Simulation summary

Within ωB97M-V//r2SCAN+rVV10, bis(ethylcyclopentadienyl)ruthenium adsorbed on a full inhibitor layer of trimethoxy(phenyl)silane (bound by SiPh(OMe)3 + H* → SiC8H11O2* + CH4O; 2.1 per nm²) on amorphous SiO2 with 4.1×10¹⁴ OH/cm² (1.45 nm² surface unit cell) (remark: not checked against measurements; one patch of a glass that a learned potential made; the slab has a lower form) is found to have an energy of molecular adsorption, with negative values meaning bound of -0.88 eV.
Within optB88-vdW//r2SCAN+rVV10, H2 adsorbed on bare ruthenium(0001) (1.01 nm² surface unit cell) (remark: not checked against measurements; the adsorbed molecule has a nearly broken bond) is found to have an energy of molecular adsorption, with negative values meaning bound of -0.43 eV.
Bis(ethylbenzene)molybdenum adsorbed on a full inhibitor layer of ethanol (bound by EtOH → C2H5O* + ½ H2; 6.7 per nm²), less one molecule per cell, on bare tungsten(110) (1.48 nm² surface unit cell) was studied in r2SCAN+rVV10 (remark: not checked against measurements; a better pose may have been missed; the reference layer relaxed to a lower form), where its energy of molecular adsorption, with negative values meaning bound equals -0.52 eV.